First-principles data

We ran HSE06-D3(BJ)//r2SCAN+rVV10 with a ωB97M-V cluster correction on the reaction O-H* + GeMe4 → O-GeMe3* + CH4 (first ligand exchange) on α-cristobalite SiO2(101) with 4.9 single silanols per nm² (1.63 nm² cell) (remark: r2SCAN+rVV10 missed its lab check on barriers) and found that its barrier height ΔE‡ referenced to the adsorbed reactant state is 1.73 eV, its energy of the activated complex with the isolated reactants taken as zero is 1.22 eV, its ΔE‡_rev (adsorbed products → TS) is 2.60 eV and its largest energy rise from any state to any later state along the reaction coordinate, including product desorption is 1.73 eV.
We ran rev-vdW-DF2//r2SCAN+rVV10 on the etch step (*Si)3SiF + HF(g) → (*Si)2SiF2 + *SiH (HF breaking the Si-Si back bond) on (111) surface of silicon with one F atop every top-layer Si atom (in-plane supercell area: 1.15 nm2) (remark: r2SCAN+rVV10 missed its lab check on barriers) and found that its intrinsic barrier from the adsorbed state is 1.56 eV, its relative energy of the transition state, with the separated reactants as zero is 1.47 eV, its activation barrier in the reverse direction is 1.87 eV and its overall activation barrier (maximum energy increase from any state to a subsequent one) is 1.56 eV.
When the reaction SiCl4(g) → SiCl3* + Cl* (dissociative adsorption; SiCl3 goes to the Ge atom and Cl to the Si atom) at neighbouring atoms of two dimers in one row (bare Si and bare Ge) on H-terminated Si(001)-(2×1) except at the reaction site (2.36 nm² simulation cell) is calculated with rev-vdW-DF2//r2SCAN+rVV10 (remark: r2SCAN+rVV10 missed its lab check on barriers), the forward reaction barrier from the adsorbed state is 0.17 eV, the ΔE‡ measured from the infinitely separated reactants is -0.17 eV, the ΔE‡_rev is 2.27 eV and the effective energy barrier (largest climb from any state to any later state on the path) is 0.17 eV.
When the etch step (*N)2(*NH)SnF + H2O(g) → (*N)2SnF(OH)···*NH2 (H2O adding across the Sn-N back bond (to *NH); Sn in place of the reacting Si atom) on β-Si3N4(0001) with 6.0 × 10¹⁴ NH2/cm² and 6.0 × 10¹⁴ NH/cm² (lateral cell size: 1.50 nm²) is calculated with RPBE//r2SCAN+rVV10 (remark: r2SCAN+rVV10 missed its lab check on barriers), the ΔE‡ relative to the adsorbed reactants is 0.61 eV, the transition-state energy minus the sum of the isolated reactant energies is 0.83 eV, the backward activation energy E_a,b is 1.01 eV and the overall reaction barrier, taken as the greatest climb from any state to one after it is 0.83 eV.